Formula	Symmetry	System	Functional	Remark	Result
zinc-blende GaP	F4̄3m	Tc replacing Ga, most favourable atomic arrangement for each defect charge	DD-r²SCAN	not checked against measurements	lowest principal value of the elastic dipole (positive if it expands the crystal) (charge -1, Fermi level at the valence band top) -2.8 eV; middle principal value of the elastic dipole (positive if it expands the crystal) (charge -1, Fermi level at the valence band top) -2.8 eV; highest principal value of the elastic dipole (positive if it expands the crystal) (charge -1, Fermi level at the valence band top) 2.0 eV
monoclinic hafnium oxide	-	Ta–N complex (Ta_Hf–N_O), most stable configuration of each charge state	r²SCAN	the pair may not be bound; the supercell may bias an open shell's anisotropy; not checked against measurements	lowest principal value of the elastic dipole (positive if it expands the crystal) (charge +3, Fermi level at the valence band top) -5.1 eV; middle principal value of the elastic dipole (positive if it expands the crystal) (charge +3, Fermi level at the valence band top) 0.9 eV; highest principal value of the elastic dipole (positive if it expands the crystal) (charge +3, Fermi level at the valence band top) 9.0 eV
monoclinic zirconia	P21/c	Sb in an interstitial position (Sb_i), ground-state configuration along the migration path	PBEsol	a rival form or path lies close; not checked against measurements	lowest principal value of the elastic dipole (positive if it expands the crystal) (charge -1, Fermi level at the valence band top) 22.2 eV; middle principal value of the elastic dipole (positive if it expands the crystal) (charge -1, Fermi level at the valence band top) 27.7 eV; highest principal value of the elastic dipole (positive if it expands the crystal) (charge -1, Fermi level at the valence band top) 29.1 eV
rocksalt magnesium oxide	-	Ti–N complex (Ti_Mg–N_O), most stable configuration of each charge state	r²SCAN	not checked against measurements	lowest principal value of the elastic dipole (positive if it expands the crystal) (charge +1, Fermi level at the valence band top) 3.0 eV; middle principal value of the elastic dipole (positive if it expands the crystal) (charge +1, Fermi level at the valence band top) 3.0 eV; highest principal value of the elastic dipole (positive if it expands the crystal) (charge +1, Fermi level at the valence band top) 3.1 eV
alpha-quartz silica	P3221	vacancy–Zr complex (V_O–Zr_Si), most stable configuration of each charge state	DD-r²SCAN	the supercell may bias an open shell's anisotropy; not checked against measurements	lowest principal value of the elastic dipole (positive if it expands the crystal) (charge -1, Fermi level at the valence band top) -0.8 eV; middle principal value of the elastic dipole (positive if it expands the crystal) (charge -1, Fermi level at the valence band top) 5.4 eV; highest principal value of the elastic dipole (positive if it expands the crystal) (charge -1, Fermi level at the valence band top) 8.1 eV
θ-alumina	-	Hf–Hf complex (Hf_Al–Hf_Al), most stable configuration of each charge state	DD-r²SCAN	the pair may not be bound; not checked against measurements	lowest principal value of the elastic dipole (positive if it expands the crystal) (charge +2, Fermi level at the valence band top) 25.5 eV; middle principal value of the elastic dipole (positive if it expands the crystal) (charge +2, Fermi level at the valence band top) 29.4 eV; highest principal value of the elastic dipole (positive if it expands the crystal) (charge +2, Fermi level at the valence band top) 35.3 eV
hexagonal lanthanum oxide	-	Hf–Ge complex (Hf_La–Ge_La), most stable configuration of each charge state	r²SCAN	not checked against measurements	lowest principal value of the elastic dipole (positive if it expands the crystal) (charge +2, Fermi level at the valence band top) -20.8 eV; middle principal value of the elastic dipole (positive if it expands the crystal) (charge +2, Fermi level at the valence band top) -17.1 eV; highest principal value of the elastic dipole (positive if it expands the crystal) (charge +2, Fermi level at the valence band top) 4.5 eV
diamond (carbon)	-	C–Ge complex (C_i–Ge_C), most stable configuration of each charge state	r²SCAN	the spin is unsure	lowest principal value of the elastic dipole (positive if it expands the crystal) (charge 0) 42.2 eV; middle principal value of the elastic dipole (positive if it expands the crystal) (charge 0) 47.5 eV; highest principal value of the elastic dipole (positive if it expands the crystal) (charge 0) 93.1 eV
zincblende indium phosphide	-	vacancy–Mg complex (V_P–Mg_In), most stable configuration of each charge state	HSE06	-	lowest principal value of the elastic dipole (positive if it expands the crystal) (charge +2, Fermi level at the valence band top) 8.2 eV; middle principal value of the elastic dipole (positive if it expands the crystal) (charge +2, Fermi level at the valence band top) 10.3 eV; highest principal value of the elastic dipole (positive if it expands the crystal) (charge +2, Fermi level at the valence band top) 10.3 eV
wurtzite ZnO	P63mc	interstitial Fe, in the lowest form on its migration path	PBEsol	a rival form or path lies close; the supercell may bias an open shell's anisotropy; not checked against measurements	lowest principal value of the elastic dipole (positive if it expands the crystal) (charge +2, Fermi level at the valence band top) 12.9 eV; middle principal value of the elastic dipole (positive if it expands the crystal) (charge +2, Fermi level at the valence band top) 15.5 eV; highest principal value of the elastic dipole (positive if it expands the crystal) (charge +2, Fermi level at the valence band top) 16.5 eV
diamond cubic silicon	-	Zn–In complex (Zn_Si–In_Si), most stable configuration of each charge state	r²SCAN	-	lowest principal value of the elastic dipole (positive if it expands the crystal) (charge -1, Fermi level at the valence band top) -2.5 eV; middle principal value of the elastic dipole (positive if it expands the crystal) (charge -1, Fermi level at the valence band top) 12.8 eV; highest principal value of the elastic dipole (positive if it expands the crystal) (charge -1, Fermi level at the valence band top) 12.8 eV
cubic scandium oxide	-	Mn in an interstitial position (Mn_i), ground-state configuration along the migration path	HSE06	a rival form or path lies close; the supercell may bias an open shell's anisotropy; not checked against measurements	lowest principal value of the elastic dipole (positive if it expands the crystal) (charge +3, Fermi level at the valence band top) 7.3 eV; middle principal value of the elastic dipole (positive if it expands the crystal) (charge +3, Fermi level at the valence band top) 11.0 eV; highest principal value of the elastic dipole (positive if it expands the crystal) (charge +3, Fermi level at the valence band top) 16.0 eV
4H-silicon carbide	-	N–Be complex (N_C–Be_Si), most stable configuration of each charge state	HSE06	not checked against measurements	lowest principal value of the elastic dipole (positive if it expands the crystal) (charge -1, Fermi level at the valence band top) -7.6 eV; middle principal value of the elastic dipole (positive if it expands the crystal) (charge -1, Fermi level at the valence band top) -7.6 eV; highest principal value of the elastic dipole (positive if it expands the crystal) (charge -1, Fermi level at the valence band top) -1.3 eV
bromellite (beryllium oxide)	-	Cr in an interstitial position (Cr_i), ground-state configuration along the migration path	HSE06	a rival form or path lies close; the supercell may bias an open shell's anisotropy; not checked against measurements	lowest principal value of the elastic dipole (positive if it expands the crystal) (charge +3, Fermi level at the valence band top) 17.9 eV; middle principal value of the elastic dipole (positive if it expands the crystal) (charge +3, Fermi level at the valence band top) 17.9 eV; highest principal value of the elastic dipole (positive if it expands the crystal) (charge +3, Fermi level at the valence band top) 44.7 eV
cubic gallium arsenide	-	C–As complex (C_As–As_Ga), most stable configuration of each charge state	HSE06	-	lowest principal value of the elastic dipole (positive if it expands the crystal) (charge +1, Fermi level at the valence band top) -11.9 eV; middle principal value of the elastic dipole (positive if it expands the crystal) (charge +1, Fermi level at the valence band top) -11.0 eV; highest principal value of the elastic dipole (positive if it expands the crystal) (charge +1, Fermi level at the valence band top) -11.0 eV
bixbyite indium oxide	Ia-3	H–Zn complex (H_i–Zn_In), most stable configuration of each charge state	HSEsol	the supercell may bias an open shell's anisotropy; not checked against measurements	lowest principal value of the elastic dipole (positive if it expands the crystal) (charge +1, Fermi level at the valence band top) -2.8 eV; middle principal value of the elastic dipole (positive if it expands the crystal) (charge +1, Fermi level at the valence band top) -0.4 eV; highest principal value of the elastic dipole (positive if it expands the crystal) (charge +1, Fermi level at the valence band top) 3.2 eV
β-gallium oxide	C2/m	O–Zr complex (O_i–Zr_Ga), most stable configuration of each charge state	r²SCAN	not checked against measurements	lowest principal value of the elastic dipole (positive if it expands the crystal) (charge -1, Fermi level at the valence band top) 18.0 eV; middle principal value of the elastic dipole (positive if it expands the crystal) (charge -1, Fermi level at the valence band top) 23.7 eV; highest principal value of the elastic dipole (positive if it expands the crystal) (charge -1, Fermi level at the valence band top) 24.4 eV
cubic aluminum arsenide	-	vacancy–Si complex (V_Al–Si_Al), most stable configuration of each charge state	HSE06	not checked against measurements	lowest principal value of the elastic dipole (positive if it expands the crystal) (charge -1, Fermi level at the valence band top) -11.1 eV; middle principal value of the elastic dipole (positive if it expands the crystal) (charge -1, Fermi level at the valence band top) -5.6 eV; highest principal value of the elastic dipole (positive if it expands the crystal) (charge -1, Fermi level at the valence band top) -4.5 eV
zircon-type hafnium silicate	-	Si–F complex (Si_Hf–F_O), most stable configuration of each charge state	HSE06	the supercell may bias an open shell's anisotropy; not checked against measurements	lowest principal value of the elastic dipole (positive if it expands the crystal) (charge 0) -1.1 eV; middle principal value of the elastic dipole (positive if it expands the crystal) (charge 0) 6.4 eV; highest principal value of the elastic dipole (positive if it expands the crystal) (charge 0) 6.9 eV
wurtzite GaN	P63mc	Mg on Ga's site next to Si on Ga's site, in its lowest form at each charge	HSE06	not checked against measurements	lowest principal value of the elastic dipole (positive if it expands the crystal) (charge 0) -4.7 eV; middle principal value of the elastic dipole (positive if it expands the crystal) (charge 0) -3.7 eV; highest principal value of the elastic dipole (positive if it expands the crystal) (charge 0) -2.1 eV
ordered Hf0.5Zr0.5O2	Pc	Ta–N complex (Ta_Hf–N_O), alloy with ordered site occupancies, energetically preferred defect structure taken separately for each charge	HSE06	not checked against measurements	lowest principal value of the elastic dipole (positive if it expands the crystal) (charge -2, Fermi level at the valence band top) 0.4 eV; middle principal value of the elastic dipole (positive if it expands the crystal) (charge -2, Fermi level at the valence band top) 7.6 eV; highest principal value of the elastic dipole (positive if it expands the crystal) (charge -2, Fermi level at the valence band top) 13.2 eV
rhombohedral lanthanum aluminate	R-3c	Ge in an interstitial position (Ge_i), ground-state configuration along the migration path	r²SCAN	rough, as the host's stress is far from linear; depends on the cell's size; a rival form or path lies close; not checked against measurements	lowest principal value of the elastic dipole (positive if it expands the crystal) (charge 0) 28.6 eV; middle principal value of the elastic dipole (positive if it expands the crystal) (charge 0) 31.8 eV; highest principal value of the elastic dipole (positive if it expands the crystal) (charge 0) 40.3 eV
beta-silicon nitride	-	vacancy–Ge complex (V_N–Ge_Si), most stable configuration of each charge state	r²SCAN	the supercell may bias an open shell's anisotropy; not checked against measurements	lowest principal value of the elastic dipole (positive if it expands the crystal) (charge 0) -5.7 eV; middle principal value of the elastic dipole (positive if it expands the crystal) (charge 0) 2.0 eV; highest principal value of the elastic dipole (positive if it expands the crystal) (charge 0) 10.2 eV
W	Im-3m	Nb on W's site next to a vacancy of W, in the lowest form on its migration path	r²SCAN	the same calculation in PBEsol missed its lab check	lowest principal value of the elastic dipole (positive if it expands the crystal) -8.7 eV; middle principal value of the elastic dipole (positive if it expands the crystal) -6.6 eV; highest principal value of the elastic dipole (positive if it expands the crystal) -6.6 eV